According to r²SCAN, a vacancy on the Ti sublattice in rutile (TiO2) (μ_tot(q = -2) = 0 μB, μ_tot(q = -3) = 1 μB, q = -3 in a metastable atomic configuration) (remark: one charge is never the lowest (negative U); one charge would lose its carrier to a band; depends on the cell's size; such energies were too low in their lab check) has a vertical photoionization energy (electron release from charge -3) of 0.21 eV.
According to transition-state theory on r2SCAN+rVV10, one triplet O2 molecule in amorphous Nb2O5 (at one cell's bottleneck, in a ring of 6 Nb and 6 O atoms, centred 2.33 Å from the nearest atom of the undisturbed glass, closest contact O to O 2.57 Å) (remark: not checked against measurements; a learned potential made the glass; bonds of the glass change; the search can miss sites where the gas takes an electron or reacts; uncertain by an order of magnitude or more; a real film may be far more permeable) has a log10 of the permeability in mol/(m s Pa) (that cell's, dilute gas, 25 °C) of -22.4, a log10 of the permeability in mol/(m s Pa) (that cell's, dilute gas, 200 °C) of -19.7 and a log10 of the permeability in mol/(m s Pa) (that cell's, dilute gas, 400 °C) of -18.3.
According to TASK, a Si dangling bond (backed by two C and one N) with an added S near the nitrided SiO2/4H-SiC(11-20) interface (0.7 Å from interface 2, 4H-SiC side) (remark: one site in one model; one charge is only metastable; a lower structure may be missing; the same calculation in HSE06 missed its lab check) has a transition level above valence band of 4H-SiC (+1/0) of -0.55 eV.
At the r²SCAN level, substitutional Sb complexed with a F interstitial in alpha-Ge (charge-state-specific ground-state geometry) shows a lowest principal value of the elastic dipole (positive if it expands the crystal) (charge 0) of 7.6 eV, a middle principal value of the elastic dipole (positive if it expands the crystal) (charge 0) of 7.9 eV and a highest principal value of the elastic dipole (positive if it expands the crystal) (charge 0) of 7.9 eV.
According to r²SCAN, a self-supporting film (orientation (100), thickness 0.8 nm) of CuAl2 (space group I4/mcm, #140) (8-layer slab, Al-terminated on both sides, outermost Al–Al interlayer spacing 1.09 Å before relaxation, ordered N adlayer on the top surface at 3.5 atoms/nm², transport along [001] at 300 K, projected onto atomic spheres) (remark: partly reconstructed from the ideal cut) has a share of the ballistic conductance (layer 6 from the top, Cu) of 24.6 %, a share of the ballistic conductance (layer 7 from the top, Al) of 11.4 % and a share of the ballistic conductance (layer 8 from the top, Al) of 8.8 %.
According to r²SCAN, an O atom (bonded to 1 In and 3 Zn; 3.29 Å from the defect) at an O vacancy (charge 0; the missing O was bonded to 1 In and 3 Zn; nearest metals Zn at 1.5 Å, Zn at 1.7 Å, Zn at 1.8 Å, In at 2.8 Å and In at 2.9 Å) in a-InZnO (In:Zn = 1:2) (remark: not checked against measurements; a learned potential made the glass; with the core hole its sign may differ) has an initial-state O 1s binding-energy shift (relative to its element's mean in the defect-free film) of 0.45 eV and an initial-state O 1s binding-energy shift (relative to the same atom without the defect) of 0.00 eV.
At the r²SCAN level, Hf0.5Zr0.5O2:(Ca,W) in the polar Pca2₁ phase, on 3.12% and 3.12% of cation sites respectively (no applied stress, random alloy modelled by one Hf15Zr15CaWO64 SQS, single-domain, axis convention: 1 the longest axis, 3 parallel to P on the fluorite-referenced branch) (remark: not checked against measurements) shows a piezoelectric constant d33 of -1.9 pm/V, a piezoelectric constant d31 of -6.4 pm/V, a piezoelectric constant d32 of -2.0 pm/V, a piezoelectric constant d15 of -4.7 pm/V, a piezoelectric constant d24 of 7.5 pm/V and a piezoelectric constant d33,f of a clamped film (along c) of -4.12 pm/V.
According to B3LYP-D4/C-PCM, intermediate 2 of the aqueous Hf(OH)3-OHf(OH)3 + HF reaction (Hf-O bond breaking, cluster model of HfO2) (no further explicit waters, etchant at 1 mol/L, a path on which the metal first binds the new group; at this point: with the bond whole and a new group other than water on the metal) has a Hf-O distance (bond to the leaving group) of 2.237 Å, a Hf-F distance (new bond) of 1.998 Å and an angle between the new bond and the bond to the leaving group of 179 degrees.
According to r2SCAN+rVV10, a free-standing (001) film of 6 cation layers cut from polar orthorhombic (Pca21) ZrO2 (polar axis c, 1×2 cell, with 2 × (OH⁻ added on the positive face and H⁺ added on the negative face), doped with 2 Lu for Zr and 1 O vacancy per 53 Å² cell, dopants in the outermost cation layer at the polarization's negative face) (remark: not checked against measurements) has a mean effective coordination number of Lu of 5.8, a mean bond length of Lu of 2.195 Å, a mean Bader charge of Lu of 2.13 e, a shortest distance from Lu to Lu of 3.35 Å, a shortest distance from Lu to O vacancy of 4.19 Å and a mean change in the bond vectors far from the dopants of 0.02 Å.
At the r2SCAN molecular dynamics level, the O primary knock-on atom (PKA) in HfO2 (monoclinic (baddeleyite), β = 99° with a < b < c, 3-coordinated by Hf, N = 192, T = 0 K, recoil direction d = [1 -0.98 0.34], 17° from the direction to a bonded neighbour, 0.6 Å miss distance from the Hf atom 2.0 Å ahead) (remark: not checked against measurements) shows an energy stored in the relaxed damage (after a recoil of 42.8 eV) of 5.05 eV.
At the r²SCAN level, Ca on Ga's site next to N on O's site in β-Ga2O3 (space group C2/m) (in its lowest form at each charge) (remark: not checked against measurements) shows a relaxation volume (charge +3, Fermi level at the valence band top) of 18.8 Å³ and a relaxation volume (charge +3, Fermi level at the conduction band bottom) of 40.5 Å³.
According to HSE06-D3(BJ)//r2SCAN+rVV10, the etch step (*O)2SnF2 + HF(g) + H2O(g) → (*O)SnF3···*OH + H2O(g) (HF adding across the Sn-O back bond, with H2O as the proton's relay; once the site has reacted with 1 HF; Sn in place of the reacting Si atom; the site also has a dative bond to *OH) on α-cristobalite SiO2 cut along the (101) plane and hydroxylated to 4.9 Q³ Si–OH groups per nm² (lateral cell size: 1.63 nm²) (remark: not checked against measurements) has a co-adsorption energy of both molecules before reaction (negative if bound) of -1.63 eV.
At the r2SCAN-D4 on a saddle from the learned potential OrbMol-v2 level, the gas-phase ligand exchange Co(Me-amd)2 + SiH2Cl2 → Co(Me-amd)Cl + SiH2ClN(C(CH3)(NCH3))(CH3) (Me-amd: N,N'-dimethylacetamidinate) (remark: not checked against measurements; DFT didn't confirm this saddle) shows a transition-state electronic energy relative to the separated reactants (quartet path, step 1 of 2) of -22.5 kJ/mol.
At the ωB97M-V//ωB97X-D3(BJ) level, gaseous Rh(GeH2Cl)Cl2 shows an energy of the singlet relative to the triplet of 2.6 kJ/mol.
At the r²SCAN level, Cu substituting for Ni at the coincidence interface of NiAl(110) with Ta-terminated WC-type TaN(0001) (substituting on the most open Ni site, one solute atom per 1.51 nm², matched at 13:20 surface cells, rotated by 16.1°, TaN strained by 1.5% and -0.6%) (remark: not checked against measurements; an idealized interface, with no sites tried inside the TaN) shows a segregation energy from a substitutional site in bulk NiAl (negative if bound) of -0.03 eV.
According to r²SCAN, an O atom (bonded to 2 Ga and 2 Zn; 2.96 Å from the defect) at an O vacancy (charge +2; the missing O was bonded to 3 Ga; nearest metals Ga at 2.0 Å, Ga at 2.2 Å, Ga at 2.2 Å, Ga at 3.1 Å and Ga at 3.6 Å) in amorphous Ga-Zn oxide (Ga:Zn = 5:1) (remark: such values missed their lab check; a learned potential made the glass; the sign means little, as η is near 1) has a quadrupole coupling C_Q of ¹⁷O of 3.59 MHz and a field-gradient asymmetry η of 0.90.
According to LAK on r2SCAN geometries, an O atom (bonded to 3 In and 1 Zn; 3.39 Å from the defect) at an O vacancy holding one H (charge +1; as H on metal; the missing O was bonded to 4 In; nearest metals In at 2.0 Å, In at 2.2 Å, In at 2.2 Å, In at 2.3 Å and Ga at 3.3 Å) in amorphous In-Ga-Zn oxide (In:Ga:Zn = 3:2:1) (remark: such values missed their lab check; a learned potential made the glass; the sign means little, as η is near 1) has a quadrupole coupling C_Q of ¹⁷O of -1.13 MHz.
According to r²SCAN, InN (P63mc) at a doping level of 2.0×10²¹ cm⁻³ (6.25% substitution of In by C) (periodic array of neutral dopants, at the undoped r2SCAN lattice, site symmetry m) (remark: the same calculation in HSE06 missed its lab check; the host is distorted throughout the cell) has a change from spin-orbit coupling in the optical effective mass (undoped host with as many electrons in rigid bands) of 0.0 %.
At the HSE06-D3(BJ)//r2SCAN+rVV10 level, the reaction Zr(CH3COO)3* + F* → Zr vacancy + ZrF(CH3COO)3(g) at a top Zr atom (originally bonded to 6 F) on β-phase ZrF4(100) (in-plane supercell area: 1.54 nm2) (remark: not checked against measurements) shows a desorption energy of the etch product of 4.76 eV.
According to rev-vdW-DF2//r2SCAN+rVV10, the reaction Hf* + F* + HNMe2(g) → Hf(NMe2)* + HF(g) at the added Hf atom (originally bonded to 6 F) on HfF4(100) with a single HfF4 unit added (in-plane supercell area: 1.52 nm2) (remark: not checked against measurements) has a reaction energy of the ligand's uptake of 0.76 eV.
At the harmonic transition-state theory on RPBE//rev-vdW-DF2 level, the elementary step SiH3Cl* → SiH2Cl* + H* on the Si termination of tetragonal MoSi2(112) at 8.1 nm⁻² Cl precoverage (periodic surface cell of 1.24 square nanometres) (remark: the surface itself rearranges; the layer has a lower arrangement that the search missed; the layer rearranges into a higher form than its reference, and a lower one may exist; may include a further rebuilding of the surface; the reactant is unbound in this method, so this means little) shows a log10 of the forward rate constant in s⁻¹ (200 °C) of -12.1, a log10 of the forward rate constant in s⁻¹ (300 °C) of -7.8 and a log10 of the forward rate constant in s⁻¹ (400 °C) of -4.8.
At the r²SCAN level, an O atom (neighbours Zn at 1.96 Å (which has 4 O), In at 2.09 Å (5 O), Zn at 2.12 Å (5 O), In at 2.19 Å (4 O); 3.59 Å from the defect) at an O vacancy holding one H (charge 0; as H on metal; the missing O was bonded to 3 In; nearest metals In at 2.1 Å, In at 2.2 Å, In at 2.8 Å, In at 3.5 Å and Zn at 3.6 Å) in a-InZnO (In:Zn = 1:5) (remark: not checked against measurements; a learned potential made the glass; it may ionize in a larger cell; this form is never the stable one in HSE06) shows an isotropic ¹⁷O hyperfine coupling of -50.5 MHz, a principal ¹⁷O hyperfine value (smallest in size) of -40.4 MHz, a principal ¹⁷O hyperfine value (middle in size) of -40.8 MHz and a principal ¹⁷O hyperfine value (largest in size) of -70.1 MHz.
At the HSE06 ΔSCF on r2SCAN+rVV10 geometries level, a C atom (in CH3Al; bonded to 3 H and Al) of reacted AlMe3 (split into CH3Al (on Ga and N) and 2 × CH3 (on Ga)) on bare GaN(10-10) (coverage 1.01 per nm²) (remark: its lab check passed, but had no case like this; other products may be lower) shows a core-level C 1s binding energy (from the vacuum level of the adsorbate-free surface, calibrated to one measured line) of 289.22 eV.
According to r2SCAN ΔSCF on r2SCAN+rVV10 geometries, a surface Si atom (bonded to 3 N, and to Cl of the adsorbate; 0.2 Å below the adsorbate-free surface's top heavy atom; one of 2 alike) beside reacted Si2Cl6 (split into Cl4Si2 (on N and Si) and 2 × Cl (on Si)) on pristine β-Si3N4(0001) (adsorbed at an areal density of 0.67/nm²) (remark: its lab check passed, but had no case like this; the surface is metastable, as it has a lower form; other products may be lower) has a core-level Si 2p3/2 binding energy (from the vacuum level of the adsorbate-free surface, calibrated to one measured line) of 107.68 eV, a core-level Si 2p3/2 binding-energy shift (relative to the substrate's own line) of 0.87 eV, an initial-state part of the Si 2p3/2 shift (relative to the substrate's own line) of 0.87 eV and a final-state (screening) part of the Si 2p3/2 shift (relative to the substrate's own line) of 0.00 eV.